Calculated properties

O atom loss from gaseous TeOBr to form TeBr; ωB97M-V//ωB97X-D3(BJ) (remark: not checked against measurements); bond dissociation energy at 0 K 3.38 eV
the gas-phase dissociation TiCp(NMe2)3 → Ti(NMe2)3 + Cp; ωB97M-V//ωB97X-D3(BJ) (remark: not checked against measurements); bond dissociation energy at 0 K 3.27 eV
gas-phase dissociation Hf(NH2)(NMe2)3 → Hf(NH2)(NMe2)2 + NMe2; ωB97M-V//ωB97X-D3(BJ) (remark: not checked against measurements); bond dissociation energy at 0 K 4.11 eV
gas-phase dissociation MoO2Cl(OEt) → MoO2Cl + OEt; PBE0-D3(BJ)//ωB97X-D3(BJ) (remark: not checked against measurements; a structure keeps a stray imaginary mode); bond dissociation energy at 0 K 4.07 eV
the gas-phase dissociation TiF4(PMe3) → TiF3(PMe3) + F; r2SCAN-D4//ωB97X-D3(BJ) (remark: not checked against measurements); bond dissociation energy at 0 K 5.71 eV
the gas-phase dissociation ZnClBr → ZnBr + Cl; B2GP-PLYP-D3(BJ)//ωB97X-D3(BJ) (remark: not checked against measurements); bond dissociation energy at 0 K 4.28 eV
gas-phase BaH homolysis to Ba and H; B2GP-PLYP-D3(BJ)//ωB97X-D3(BJ) (remark: not checked against measurements); bond dissociation energy at 0 K 1.90 eV
O atom loss from gaseous HNO to form NH; ωB97M-V//ωB97X-D3(BJ) (remark: not checked against measurements); bond dissociation energy at 0 K 5.09 eV
gas-phase dissociation Zr(CH2Ph)Cl3 → ZrCl3 + CH2Ph; r2SCAN-D4//ωB97X-D3(BJ) (remark: not checked against measurements); bond dissociation energy at 0 K 2.53 eV
F atom loss from gaseous RuF3Cl to form RuF2Cl; PBE0-D3(BJ)//ωB97X-D3(BJ) (remark: not checked against measurements; a ground state's spin is unsure); bond dissociation energy at 0 K 3.13 eV
gas-phase dissociation NEt → C2H5 + N, parent molecule: ethylnitrene; r2SCAN-D4//ωB97X-D3(BJ) (remark: not checked against measurements); bond dissociation energy at 0 K 3.08 eV
the gas-phase dissociation ReO2Cl2 → ReO2Cl + Cl; ωB97M-V//ωB97X-D3(BJ) (remark: not checked against measurements); bond dissociation energy at 0 K 3.14 eV
Cl atom loss from gaseous BOCl2 to form BOCl; CCSD(T)//ωB97X-D3(BJ) (remark: not checked against measurements); bond dissociation energy at 0 K 0.96 eV
the gas-phase dissociation CuS → Cu + S; B2GP-PLYP-D3(BJ)//ωB97X-D3(BJ) (remark: not checked against measurements); bond dissociation energy at 0 K 2.81 eV
the gas-phase dissociation CCl2Br2 → CClBr2 + Cl; PBE0-D3(BJ)//ωB97X-D3(BJ) (remark: not checked against measurements); bond dissociation energy at 0 K 2.79 eV
Cl atom loss from gaseous RhCl(PF3) to form Rh(PF3); PBE0-D3(BJ)//ωB97X-D3(BJ) (remark: not checked against measurements; a ground state's spin is unsure); bond dissociation energy at 0 K 3.25 eV
the gas-phase dissociation LaOCl → LaCl + O; ωB97M-V//ωB97X-D3(BJ) (remark: not checked against measurements; a ground state's spin is unsure; spin-contaminated); bond dissociation energy at 0 K 7.61 eV
Br atom loss from gaseous SnBr3 to form SnBr2; CCSD(T)//ωB97X-D3(BJ) (remark: not checked against measurements); bond dissociation energy at 0 K 1.36 eV
Br atom loss from gaseous NiHBr to form NiH; PBE0-D3(BJ)//ωB97X-D3(BJ) (remark: not checked against measurements); bond dissociation energy at 0 K 2.94 eV
gas-phase dissociation RhMe → Rh + CH3; B2GP-PLYP-D3(BJ)//ωB97X-D3(BJ) (remark: not checked against measurements; a ground state's spin is unsure; an atom's spin-orbit lowering may be too small); bond dissociation energy at 0 K 2.32 eV
gas-phase dissociation ZnH(OiPr) → Zn(OiPr) + H; PBE0-D3(BJ)//ωB97X-D3(BJ) (remark: not checked against measurements); bond dissociation energy at 0 K 3.29 eV
gas-phase dissociation Et2S → CH3CH2S + C2H5, parent molecule: diethyl sulfide; B2GP-PLYP-D3(BJ)//ωB97X-D3(BJ) (remark: not checked against measurements); bond dissociation energy at 0 K 2.94 eV
CuF(OH) → CuF + OH (gas phase); PBE0-D3(BJ)//ωB97X-D3(BJ) (remark: not checked against measurements; the double hybrid and the other functionals disagree); bond dissociation energy at 0 K 2.93 eV
Rh(OAc)2 → Rh(OAc) + OAc (gas phase); B2GP-PLYP-D3(BJ)//ωB97X-D3(BJ) (remark: not checked against measurements); bond dissociation energy at 0 K 3.97 eV
the gas-phase dissociation GeH3(CF3) → GeH2(CF3) + H; r2SCAN-D4//ωB97X-D3(BJ) (remark: not checked against measurements); bond dissociation energy at 0 K 3.50 eV
F atom loss from gaseous CH3CHF2 to form CH3CHF, parent molecule: 1,1-difluoroethane; B2GP-PLYP-D3(BJ)//ωB97X-D3(BJ) (remark: not checked against measurements); bond dissociation energy at 0 K 5.07 eV
TaF4(OH) → TaF4 + OH (gas phase); PBE0-D3(BJ)//ωB97X-D3(BJ) (remark: not checked against measurements); bond dissociation energy at 0 K 4.89 eV
H atom loss from gaseous GeH2(OH) to form GeH(OH); r2SCAN-D4//ωB97X-D3(BJ) (remark: not checked against measurements); bond dissociation energy at 0 K 1.93 eV
gas-phase dissociation Mg(NEt2)(OH) → Mg(NEt2) + OH; ωB97M-V//ωB97X-D3(BJ) (remark: not checked against measurements); bond dissociation energy at 0 K 4.79 eV
the gas-phase dissociation PbF3 → PbF2 + F; ωB97M-V//ωB97X-D3(BJ) (remark: not checked against measurements); bond dissociation energy at 0 K 1.44 eV
gas-phase dissociation CH2NHMe → CH3NHCH + H, parent molecule: methylaminomethyl radical; ωB97M-V//ωB97X-D3(BJ) (remark: not checked against measurements); bond dissociation energy at 0 K 2.96 eV
gas-phase RuI homolysis to Ru and I; PBE0-D3(BJ)//ωB97X-D3(BJ) (remark: not checked against measurements; includes a large, rough spin-orbit shift; an atom's spin-orbit lowering may be too small); bond dissociation energy at 0 K 2.58 eV